Zn5Ga5SbAs4S5 (Pmm2), carriers: holes | HSE06 (remark: or more) | largest principal hole effective mass (HSE06): 50 m0
Sr₆PbFe₄O₁₀Br₄Cl₂ (P-4m2), carriers: holes | HSE06 (remark: or more, without spin-orbit coupling) | largest principal hole effective mass (HSE06): 50 m0
AlSiP (P3m1) | HSE06 (remark: or more) | largest principal hole effective mass (HSE06): 50 m0
CdZn5Se3S3 (Pmm2), carriers: holes | HSE06 (remark: or more) | largest principal hole effective mass (HSE06): 50 m0
GeSeS (P4₂mc), carriers: holes | HSE06 (remark: or more) | largest principal hole effective mass (HSE06): 50 m0
MgAl2GeSe2 (I-4m2) | HSE06 (remark: or more) | largest principal hole effective mass (HSE06): 50 m0
BiGeC2NH8S4 (P21) | HSE06 (remark: or more) | largest principal hole effective mass (HSE06): 50 m0
NaLiCa4Sb2O2 (Pmm2) | HSE06 (remark: or more) | largest principal hole effective mass (HSE06): 50 m0
Sr₆PbFe₄O₁₀Cl₆ (P-4m2), carriers: holes | HSE06 (remark: or more, without spin-orbit coupling) | largest principal hole effective mass (HSE06): 50 m0
CaCuO2 (C2/m) | HSE06 (remark: or more, without spin-orbit coupling) | largest principal hole effective mass (HSE06): 50 m0